{"formula": "wurtzite gallium nitride", "case": "vacancy on the gallium sublattice complexed with a substitutional beryllium impurity at the gallium site (V_{Ga}–Be_{Ga}), charge -1, spin 3/2, about C1 symmetry", "xc": "HSE", "total net spin on beryllium atoms [electrons]": 0.00, "total net spin on gallium atoms [electrons]": -0.04, "total net spin on nitrogen atoms [electrons]": 3.04}